{"formula": "WV3P4", "sg": "#6", "xc": "HSE06 hybrid DFT", "average volume per atom [Å3/atom]": 13}
{"formula": "ordered MgMn2Se2Te0.5S0.5", "sg": "#8", "xc": "PET-OMat-S (machine-learned potential)", "average volume per atom [Å3/atom]": 27}
{"formula": "Si2H2Cl4", "sg": "P21/c", "xc": "EV93", "remark": "doubtful", "harmonic average of the effective mass of holes over crystal directions [m0]": 6.471}
{"formula": "Cu2CdIn2Se5", "sg": "#8", "xc": "HSE06 hybrid DFT", "average volume per atom [Å3/atom]": 26}
{"formula": "ordered Hf0.25Zr0.75TiGe", "sg": "#38", "case": "(010) in-plane biaxial strain of -3.6%, no out-of-plane cell relaxation", "xc": "DFT (PBEsol)", "N(E) within ~0.4 eV of E_F [states/eV per atom]": 0.835, "energy difference ΔE with respect to the unstrained lattice [meV per atom]": 57.26, "⟨σ_∥⟩ (tension positive) [GPa]": -15.36}
{"formula": "LaYNi4Si4", "sg": "#65", "xc": "DFT (PBEsol)", "frequency of the lowest Γ-point optical mode (negative values denote imaginary frequencies) [cm-1]": 114.1}
{"formula": "La2PdAl", "sg": "#123", "xc": "RPA@PBEsol", "remark": "doubtful: it includes the strain energy of another functional's geometry", "ΔH_f [eV atom⁻¹]": -0.4}
{"formula": "NaLi2CrO4", "sg": "#121", "case": "external pressure of 7.5 GPa", "xc": "MACE-MPA-0 (machine-learned potential)", "average volume per atom [Å3/atom]": 11}